Simulation summary

## (11-20)-oriented Ba3ScSb3 surface (R3c, No. 161)
r²SCAN results
remark: on (11−20), O next to Ba, H to Ba, Sb and Sc
r²SCAN co-adsorption energy of adjacent H2O fragments: -1.44 eV

## CsFeF3 (C2/c, No. 15)
r2SCAN+U results
bulk modulus B: 57 GPa

## Ba16ThTi7Se32 (Cm, No. 8)
HSEsol results
mean atomic volume: 31.2 Å³/atom

## SrNi4O8 (R-3m)
r2SCAN+U results
volume increase of the Li-filled structure relative to the unfilled host: -6.1 %
mean lithium intercalation potential: 3.14 V
energy above competing phases after full Li insertion: 84 meV per atom
inserted Li per f.u.: 2
average binding energy of interstitial Li: 3.14 eV

## (110)-oriented MnFe3Al4 surface (I4/mmm, No. 139), slab: large
the study of adsorption in BEEF-vdW (on RPBE's structures) results
BEEF-vdW ensemble standard deviation of the COOH adsorption energy: 0.23 eV
BEEF-vdW ensemble standard deviation of the HCOO adsorption energy: 0.35 eV
BEEF-vdW error estimate for the adsorption energy of COOH relative to that of HCOO: 0.24 eV

## (100)-oriented Fe7Ga3 surface (C2/m, No. 12)
r²SCAN results
specific surface energy: 1.81 J/m2

## AuCu3-type LaPd3, spin polarization neglected
r²SCAN results
ρ_calc: 10.26 g/cc
cohesive energy: 4.88 eV atom⁻¹
N(EF): 0.23 per eV per atom

## cubic BN, Co_{B} center
the study of a defect (r2SCAN, against HSE06's band edges) results
ΔHf of the defect at EF = E_VBM + Eg/2 in its most favorable growth limit: 5.29 eV

## CuCd2GaS4 (I-42m)
r²SCAN results
magnetization M: 0.00 μB/atom

## CaIn2Bi (P4/mmm), (111) surface
r²SCAN results
remark: on (111), next to Ca and In
r²SCAN co-adsorption energy of adjacent H2O fragments: -0.46 eV

## NbSi (Cmcm), (010) surface
r²SCAN results
r2SCAN molecular adsorption energy of NH3: -0.96 eV

## (010)-oriented Sc3Sb2Se surface (Immm, No. 71)
r²SCAN results
remark: on (010), N next to Sc, H to Sb and Sc
r2SCAN activation energy for dissociation of adsorbed NH3: 1.69 eV
r2SCAN NH3(g) dissociative chemisorption barrier: 0.61 eV
r²SCAN co-adsorption energy of adjacent NH3 fragments: 0.29 eV
r2SCAN TS energy for NH3 dissociation relative to the gas-phase molecule and clean surface: 0.609 eV